Zn2Sb2O7 (C2/m) / SevenNet-0 (machine-learned potential) / compression modulus 60 GPa
Ba3 S1 Te2 (I4/mmm) / PET-MAD-S 1.6 (machine-learned potential) / compression modulus 34 GPa